Computed values

- rhombohedral Bi$_{2}$Te$_{3}$, Cd on the Bi site (CdBi): r2SCAN+rVV10 with HSE06 band edges (remark: this method missed its lab check) highest stable charge 0.00 e, lowest stable charge -1 e
- ordered Ga$_{0.875}$Al$_{0.125}$As (F$\bar{4}$3m), Re on the Ga site (ReGa), ordered compound, not a random alloy, Wyckoff site 4a, 4 × As at d$_{avg}$ = 2.46 Å: r2SCAN with HSE06 band edges (remark: a charge may not be stable) highest stable charge 2 e
- cubic CdTe, Bi on the Te site (BiTe): DD-RSH-CAM (remark: this method missed its lab check) highest stable charge 1 e, lowest stable charge -1 e
- ScAl7N8 (Cm), Mn on Sc's site, an ordered alloy: HSE06 (remark: this method missed its lab check) highest stable charge 2 e, lowest stable charge -1 e
- paraguanajuatite (Bi$_{2}$Se$_{3}$), Ca on the Bi site (CaBi): r2SCAN+rVV10 with HSE06 band edges (remark: this method missed its lab check) highest stable charge 0.00 e, lowest stable charge -1 e
- CaF$_{2}$ (Fm$\bar{3}$m), Bi on the Ca site (BiCa): HSE06 (remark: a further charge may be stable; the carriers may be the host's own; a charge may not be stable) highest stable charge 3 e
- c-BN, interstitial Mn atom (Mn$_{\mathrm{i}}$): r2SCAN with HSE06 band edges (remark: a lower state may be missing) highest stable charge 2 e, lowest stable charge -1 e
- Si$_{2}$CN$_{4}$ (Aea2), Nb on the C site (NbC): DD-RSH-CAM (remark: a further charge may be stable; this method missed its lab check) highest stable charge 2 e
- ordered In$_{0.25}$Al$_{0.75}$As (P$\bar{4}$3m), vanadium on the Al site, chemically ordered alloy: r2SCAN with HSE06 band edges (remark: this method missed its lab check) highest stable charge 1 e, lowest stable charge -1 e
- zinc-blende GaAs, Sn on the As site (SnAs): DD-RSH-CAM (remark: this method missed its lab check) highest stable charge 1 e, lowest stable charge -1 e
- hafnon (HfSiO$_{4}$), Ag on the Si site (AgSi): r2SCAN with HSE06 band edges (remark: a further charge may be stable) highest stable charge 1 e, lowest stable charge -3 e
- ordered Ga$_{0.25}$Al$_{0.75}$P (P$\bar{4}$3m), C on the P site (CP), chemically ordered alloy: DD-RSH-CAM (remark: this method missed its lab check) highest stable charge 0.00 e, lowest stable charge -1 e